SrCaBr3Cl (No. 160)
functional: DFT-PBE
remark: doubtful: the cell and its end members may not have kept one structure
E_mix (ref. SrCaCl4 and SrCaBr4, both R-3m): 12.60 meV per atom